* zinc-blende GaAs (space group F-43m), Te on As's site next to Zn on Ga's site, charge 0, atom: As with 1 Zn at 2.41 Å and 3 Ga at 2.43 Å, 2.4 Å from the defect: r2SCAN meta-GGA As Bader charge q (ground state) -0.68 e, Δq_Bader(As) relative to the pristine bulk -0.01 e
* bare In0.5Ga0.5As (110) substrate, surface As atom (bonded to 2 Ga and In, and to F of the adsorbate; 0.6 Å below the adsorbate-free surface's top heavy atom) beside reacted XeF2 (split into Xe (with no bond to the surface), F (on Ga) and F (on As)), θ = 0.69 nm⁻²: r2SCAN on r2SCAN+rVV10 geometries (remark: the alloy is an ordered stand-in; other products may be lower) ground-state QTAIM charge of As 0.12 e, Bader charge on core-ionised As, counting the hole's positive charge 0.09 e